Calculated properties

Al–acac bond scission in Al(acac)(CH3)2* yielding Al(CH3)2* + acac* on Rh(100), acac: acetylacetonate | r2SCAN+rVV10//rev-vdW-DF2 (remark: this method puts whole depositions too far uphill) | energy change of the surface reaction, each species adsorbed on its own 0.62 eV
interstitial H in non-crystalline In-Hf oxide of metal ratio In:Hf = 5:1, mean over sites | HISS (remark: a learned potential made the glass; leaves out levels buried in the valence band, so may be too shallow) | filled Kohn-Sham defect level of H relative to the conduction band minimum (CBM) in the -1 charge state -2.82 eV
HfF4 (bulk) [C2/c], etch reaction HfF4(s) + 2 CH3CN(g) → HfF4(CH3CN)2(g) | r2SCAN+rVV10 | energy change of the overall reaction per etched atom 1.33 eV
amorphous multicomponent oxide with In, Ga and Zn cations in a mole ratio of 1:3:6, O atom (neighbours Ga at 1.95 Å (which has 4 O), Zn at 2.02 Å (5 O), Zn at 2.11 Å (4 O), Zn at 2.24 Å (4 O); 1.94 Å from the defect) at an O vacancy holding one H (charge 0; as H on metal; the missing O was bonded to 1 Ga and 3 Zn; nearest metals Zn at 1.5 Å, Ga at 2.0 Å, Zn at 2.5 Å, Ga at 3.1 Å and Zn at 3.1 Å) | HSE06 on r2SCAN geometries (remark: not checked against measurements; a learned potential made the glass; this form is never the stable one in HSE06) | ¹⁷O isotropic hyperfine coupling constant -71.0 MHz | smallest-magnitude ¹⁷O A-tensor principal component -47.0 MHz | ¹⁷O hyperfine coupling A_yy (intermediate-magnitude principal value) -48.0 MHz | ¹⁷O HFC tensor principal value of greatest magnitude -119 MHz
a-HfO2 (6.7 OH/nm²), N atom (bonded to 2 C and Mo, and to Hf of the surface) of intact adsorbed Mo(NMe2)4, coverage 0.84 per nm² | HSE06 ΔSCF on r2SCAN+rVV10 geometries (remark: not checked against measurements; one small patch, and a learned potential made the glass; a lower magnetic state wasn't used; at best metastable, as a reacted form is lower) | ΔBE(N 1s) relative to N bonded to 2 C and Mo in vapor-phase Mo(NMe2)4 -0.84 eV
(2×1)-reconstructed Si(100) surface with each dimer atom capped by a single H, etch step (*Si)2(*SiH)Si• + HCl(g) → (*Si)2(*SiH)SiCl + H(g) (the dangling bond taking Cl from HCl), 1.18 nm² cell | RPBE//r2SCAN+rVV10 (remark: r2SCAN+rVV10 missed its lab check on barriers; semilocal DFT tends to lower or remove radicals' barriers) | E_act (adsorbed reactants → TS) 0.78 eV | energy of the transition state with respect to the infinitely separated reactants 0.81 eV | energy barrier for the back reaction from the adsorbed product complex 0.22 eV | overall activation energy (maximum energy rise from any state to any later state, desorption included) 0.81 eV
wurtzite gallium nitride, Va_Ga–Mg_Ga center, net spin 1 μB at charge +1 and 0 μB at charge 0 | HISS (remark: this method missed its lab check) | (0/+) CTL above the VBM 1.51 eV | (0/+) CTL below the CBM 2.55 eV
the aqueous cleavage of the In-O bond of In(OH)F(H2O)-OIn(OH)2(H2O) (a cluster model of In2O3) by HCl, 3 further explicit waters, etchant at 1 mol/L, its parts already together, a path on which the metal first binds the new group | r2SCAN-D4/SMD//B3LYP-D4 (remark: this method missed its lab check; the change with temperature is unreliable; the metal has fewer neighbors than in many solids, so may react far more easily than its film; the metal may hold too few waters; ωB97M-V's barriers on metals are below measured ones; forms with a further bridge, which can be much lower, were left out) | log10 of the reaction rate per bond in 1/s from the Eyring equation at 80 °C with the preassociated etchant complex at 1 M 7.5
gas-phase ion-pair formation e⁻ + IrCp(NCMe) → Ir(NCMe)⁺ + Cp⁻ + e⁻, NCMe: acetonitrile | PBE0-D3(BJ)//ωB97X-D3(BJ) (remark: not checked against measurements) | thermodynamic energy threshold E_thr at 0 K 9.90 eV
monoclinic ZrO2(-111) hydroxylated to 4.5 bridged OH groups/nm², surface O atom (bonded to 3 Zr, and to Hf of the adsorbate; 1.0 Å below the adsorbate-free surface's top heavy atom) beside the adsorbed product of the step O-Hf(NMe2)3* + H2O → O-Hf(NMe2)2(OH)* + HNMe2 (earlier: Hf(NMe2)4 binds at O-H and loses NMe2 as HNMe2), coverage 0.75 per nm² | PBEsol ΔSCF on r2SCAN+rVV10 geometries (remark: its lab check passed, but had no case like this; the product may have lower forms) | E_B(O 1s) (adsorbate-free surface E_vac = 0, calibrated to one experimental line) 534.80 eV | E_B(O 1s) − E_B(substrate O 1s) -0.03 eV
transition state in the aqueous oxidation of the Ge-H bond of GeH2(SiH3)-H (a cluster model of SiGe) by H2O2 with F⁻, 3 further explicit waters, etchant at 1 mol/L, its parts already together, one-step oxidation; at this point: Ge-O forms, H-O forms, Ge-H breaks, O-O breaks and H transfer | ωB97M-V/SMD//B3LYP-D4 (remark: probably too high, as this functional overestimates saddles with a long O-O bond) | Ge-H WBO (bond to leaving group) 0.59 | IAO charge on the central Ge atom 0.29 e | leaving H atom charge (IAO) 0.06 e | WBI(Ge–O, forming) 0.14
TS1 of aqueous Si–N scission by HF2⁻ with NH4⁺ in the SiN cluster model Si(NH2)F2–N(SiH3)2, 3 further explicit waters, etchant at 1 mol/L, its parts already together, associative path; at this point: Si-F forms and H transfer | B3LYP-D4/C-PCM | length of the Si–N bond to the leaving group 1.707 Å | imag. freq. (abs. value) 114 1/cm | length of the forming Si–F bond 2.401 Å | angle between the forming bond and the leaving-group bond 82 deg
cubic zinc telluride, Sb_Zn defect, charge +1, no free-carrier scattering, 1e20 defects/cm³, 300 K, relaxation-time approximation | HSE06 (partly with r2SCAN force constants) + T-matrix and Boltzmann transport (remark: the same calculation in r2SCAN missed its lab check on dopants that give free carriers; the defect's scattering is probably a little low; from a small supercell, whose images affect the defect strongly) | frequency below which phonons carry 50% of the heat 1.6 THz | MFP below which phonons contribute 50% of the lattice thermal conductivity 63 nm
C-type yttrium oxide, Si_Y–N_O center, charge +2, C1 symmetry, local vibrational mode: the 3rd highest of 5, mainly a stretch of O-Si | HSE06 at r2SCAN's lattice (remark: its lab check passed, but had no case like this) | harmonic vibrational frequency 798 1/cm
a bilayer of GaSe-type Ga2SSe (Se-Ga-Ga-S from the bottom) on PtSe2 with its upper layer shifted 7/12 of the cell's long diagonal from AbC CaaC stacking, sites lettered from the bottom, anions in capitals, strained to a common lattice, AbC AbbA is at 1/3 | r2SCAN+rVV10 (remark: not checked against measurements) | energy relative to AbC AbbA stacking 3.94 meV per unit cell | interlayer distance between facing atomic planes 3.300 Å | potential step (top vacuum minus bottom vacuum) -101.4 mV
interstitial O atom close to the interface between SiO2 and 4H-SiC(1-100), 1.8 Å into the 4H-SiC from interface 2, bonded to 1 C + 1 Si at charge +2, bonded to 3 Si at charge -2 | HISS (remark: one site in one model; one charge is only metastable; includes a wider rearrangement of the stack; the defect moves or rebonds away from this site; the same calculation in HSE06 missed its lab check) | E(+2/0) − E_V in terms of the 4H-SiC valence band edge -0.27 eV | E(+1/0) − E_V in terms of the 4H-SiC valence band edge -0.09 eV | E(0/-1) − E_V in terms of the 4H-SiC valence band edge 5.49 eV | E(0/-2) − E_V in terms of the 4H-SiC valence band edge 3.99 eV